Simulation summary

AM05 gives CaF2 in P42/mnm (remark: doubtful: it includes the strain energy of another functional's geometry) an E − E_fluorite of 44.32 meV atom⁻¹.